DD-PBE0 on r2SCAN geometries gives interstitially incorporated Ta in amorphous Al₂O₃ (charge state +4, E_F at midgap, averaged over the lowest-energy site of each cell) (remark: not checked against measurements; a learned potential made the glass) a solution energy (against a free Ta atom) of -7.72 eV.

optB86b-vdW on r2SCAN geometries predicts that aluminum-site silicon (Si_Al) in OsAl in Pm3̄m, #221 (remark: not checked against measurements) has a solution energy (against bulk Si and bulk Al) of -0.20 eV.

PBEsol on r2SCAN geometries gives silicon-site bismuth (Bi_Si) in TiSi₂ in Cmcm, #63 (lowest-energy inequivalent site, rich limits bounded by the elemental phases or spontaneous vacancy formation, competing compounds not considered) (remark: not checked against measurements) a solution energy (Ti-rich, Bi from bulk Bi) of 2.00 eV and a solution energy (Si-rich, Bi from bulk Bi) of 3.01 eV.

optB86b-vdW on r2SCAN geometries gives aluminum-site palladium (Pd_Al) in NbAl₃ in I4/mmm, #139 (lowest-energy inequivalent site, rich limits bounded by the elemental phases or spontaneous vacancy formation, competing compounds not considered) (remark: not checked against measurements) a solution energy (Nb-rich, Pd from bulk Pd) of -0.78 eV and a solution energy (Al-rich, Pd from bulk Pd) of -0.22 eV.